Simulation summary

r2SCAN with HSE06 band edges predicts that a strontium-on-hafnium antisite defect (Sr_Hf) in Sr7Hf(BO3)6 (space group #148) (remark: further charges may be stable) has a mean phonon energy E_ph for capture of an electron by the -1 charge state of 78 meV and a luminescence band width at 300 K for capture of an electron by the defect with charge -1 of 0.74 eV.